Computed values

gallium nitride [No. 186], PKA on the N sublattice, wurtzite structure, bonded to 4 Ga, 192-atom cell at 0 K, kicked along [-0.37 1 -0.63 0.32], 20° from pointing at a bonded neighbour, on a line that passes 0.7 Å from the Ga atom 1.8 Å ahead, one trajectory after a recoil of 29.7 eV | r²SCAN molecular dynamics | kinetic energy of the primary knock-on atom at 26.46 fs 4.71 eV | kinetic energy of the primary knock-on atom at 38.42 fs 0.77 eV | kinetic energy of the primary knock-on atom at 58.59 fs 0.91 eV | kinetic energy of the primary knock-on atom at 88.31 fs 1.11 eV | kinetic energy of the primary knock-on atom at 132.05 fs 0.75 eV | kinetic energy of the primary knock-on atom at 195.97 fs 0.33 eV
hafnium oxide, PKA on the O sublattice, monoclinic baddeleyite structure, axes a < b < c, β = 99°, bonded to 4 Hf, 192-atom cell at 0 K, kicked along [-0.2 -0.29 -1], 33° from pointing at a bonded neighbour, on a line that passes 0.9 Å from the O atom 2.5 Å ahead, one trajectory after a recoil of 42.8 eV | r²SCAN molecular dynamics | kinetic energy of the primary knock-on atom at 27.77 fs 5.68 eV | kinetic energy of the primary knock-on atom at 42.01 fs 3.03 eV | kinetic energy of the primary knock-on atom at 63.7 fs 0.48 eV | kinetic energy of the primary knock-on atom at 93.75 fs 0.66 eV | kinetic energy of the primary knock-on atom at 139.35 fs 1.19 eV | kinetic energy of the primary knock-on atom at 209.13 fs 0.20 eV
gallium antimonide [No. 216], PKA on the Sb sublattice, bonded to 4 Ga, 144-atom cell at 0 K, kicked about 3° off [111], 68° from pointing at a bonded neighbour, on a line that passes 2.3 Å from the Ga atom 4.5 Å ahead, one trajectory after a recoil of 11.9 eV | r²SCAN molecular dynamics | kinetic energy of the primary knock-on atom at 7.8 fs 11.49 eV | kinetic energy of the primary knock-on atom at 10.44 fs 11.24 eV | kinetic energy of the primary knock-on atom at 15.8 fs 10.67 eV | kinetic energy of the primary knock-on atom at 24.12 fs 9.87 eV | kinetic energy of the primary knock-on atom at 35.7 fs 8.95 eV | kinetic energy of the primary knock-on atom at 51.2 fs 7.16 eV
silica, PKA on the O sublattice, α-quartz structure, bonded to 2 Si, 180-atom cell at 0 K, kicked about 3° off the line of one of its bonds, towards that neighbour, 3° from pointing at a bonded neighbour, 71° from the c axis, on a line that passes 0.1 Å from the Si atom 1.6 Å ahead, one trajectory after a recoil of 51.4 eV | r²SCAN molecular dynamics (remark: the pseudopotentials are a few % off in the closest collision) | kinetic energy of the primary knock-on atom at 2.72 fs 25.24 eV | kinetic energy of the primary knock-on atom at 3.69 fs 5.83 eV | kinetic energy of the primary knock-on atom at 5.55 fs 3.71 eV | kinetic energy of the primary knock-on atom at 8.31 fs 7.67 eV | kinetic energy of the primary knock-on atom at 12.57 fs 9.21 eV | kinetic energy of the primary knock-on atom at 18.77 fs 4.13 eV
tungsten diselenide, PKA on the Se sublattice, 2H polytype, bonded to 3 W, 150-atom cell at 0 K, at r2SCAN+rVV10's lattice, kicked about 3° off the line of one of its bonds, away from that neighbour, 98° from pointing at a bonded neighbour, 133° from the c axis, on a line that passes 2.3 Å from the Se atom 3.0 Å ahead, one trajectory after a recoil of 10.9 eV | r²SCAN molecular dynamics | kinetic energy of the primary knock-on atom at 695.54 fs 0.06 eV | kinetic energy of the primary knock-on atom at 1040.54 fs 0.06 eV